crystal & symmetry & system & theory & remark & transition level above the valence band top at -2% biaxial strain in the (001) plane (0/-1) [eV] \\
\hline
4H-SiC & P63mc & interstitial Ir, in its lowest form at each charge & HSE06 & a charge isn't stable at this strain; not checked against measurements & 1.332 \\